First-principles data

Formula	Space group	Method	EFG tensor eigenvalue Vzz for Cs [×10²¹ V/m²]	Electric field gradient asymmetry η at the cesium nucleus	Magnitude of the Cs quadrupole coupling constant [MHz]	Maximum cesium nuclear quadrupole resonance (NQR) frequency [MHz]
Cs₂UNp₂S₆	C2/m, monoclinic	r²SCAN+rVV10	-12.4	0.04	1.03	0.220